Task: estimate the DFT (PBEsol) result for P diffusion along the coincidence interface of Mo(001) with TiN(001) (matched at 8:9 surface cells, rotated by 45°, TiN strained by -0.7% and -0.7%) (remark: the same calculation in r2SCAN missed its lab check; an idealized interface).
Answer: segregation energy relative to the most stable site in bulk Mo (negative = favourable) -2.44 eV

Q: What does DFT (PBEsol) give for intergranular diffusion of zinc along the Σ3(111)[1-10] symmetrical tilt boundary of bcc molybdenum (remark: the same calculation in r2SCAN missed its lab check)?
A: The segregation energy relative to the most stable site in bulk Mo (negative = favourable) is -0.51 eV.